DFT results

Q: What does PBEsol on HSE06 geometries give for Ga on In's site next to Mo on In's site in bixbyite In2O3 in Ia-3 (charge +2, spin 1/2, on the In site with 6 O at a mean 2.19 Å and the In site with 6 O at a mean 2.19 Å, about C1 symmetry, nucleus: In with 6 O at 2.11 to 2.30 Å, 3.37 Å from the atom with the most spin)?
A: The quadrupole coupling eQVzz/h of ¹¹⁵In is 170 MHz and the net spin on the atom (in its Voronoi cell) is 0.014 electrons.